First-principles data

| Formula | Symmetry | Case | Functional | Strain normal to the (0001) plane [%] |
|---|---|---|---|---|
| W2Mo2SeTe7 | P3m1 | -2% biaxial strain in the (0001) plane | rev-vdW-DF2 | 1.013 |
| LaYAl2O6 | R32 | -1% biaxial strain in the (0001) plane | PBE | 0.487 |
| trigonal CSi₃ | P3m1, trigonal | under biaxial strain of -1.2% in the (0001) plane | r2SCAN | 0.424 |
| rhombohedral FeNiTi₂O₆ | R3, rhombohedral | under biaxial strain of +1% in the (0001) plane | PBE | -0.927 |
| hexagonal TaNbN₂ | P6̄m2, hexagonal | under biaxial strain of -1% in the (0001) plane | PBE | 0.516 |
| trigonal Ga₅AlAs₆ | P3m1, trigonal | under biaxial strain of -2.4% in the (0001) plane | PBEsol | 1.169 |
| CdHgSSe | P3m1 | -2% biaxial strain in the (0001) plane | PBEsol | 1.831 |
| rhombohedral MgHgSe₂ | R3m, rhombohedral | under biaxial strain of -1.6% in the (0001) plane | PBE | 1.364 |
| hexagonal Pt₃Pd₃GeSi₂ | P6̄2m, hexagonal | under biaxial strain of +3.6% in the (0001) plane | r2SCAN | -5.819 |
| trigonal WMoSe₃Te | P3m1, trigonal | under biaxial strain of -3.6% in the (0001) plane | r2SCAN+D3(BJ) | 1.645 |
| hexagonal RuIr | P6̄m2, hexagonal | under biaxial strain of -3.6% in the (0001) plane | PBE | 2.242 |
| rhombohedral Mg₂LaNi₉ | R3̄m, rhombohedral | under biaxial strain of +0.5% in the (0001) plane | PBEsol | -0.322 |
| Ga5Al5C6As2 | P3m1 | -0.5% biaxial strain in the (0001) plane | PBEsol | 0.225 |
| trigonal Cd₈Se₅Te₃ | P3m1, trigonal | under biaxial strain of -3% in the (0001) plane | PBEsol | 2.762 |
| kalsilite (KAlSiO4) | P63 | -2% biaxial strain in the (0001) plane | PBEsol | 0.663 |
| Zr2Ti3N5 | R-3m | +0.5% biaxial strain in the (0001) plane | PBE | -0.388 |